{"compound": "Ca5Mg4V6O24", "space_group": "Fddd, #70", "method": "HSE06 (on a learned potential's structures, which DFT didn't relax again where its forces were small, with any size correction from that potential's own relaxations, and in HSE06's lattice)", "E_m (Cu_i, lowest-barrier path, HSE06) [eV]": 2.88}
{"compound": "pyrochlore-type scandium disilicate", "method": "a search for hops corrected in HSE06 (with a learned potential, which alone relaxed some or all structures)", "E_m (Cu_i, lowest-barrier path, HSE06) [eV]": 2.19}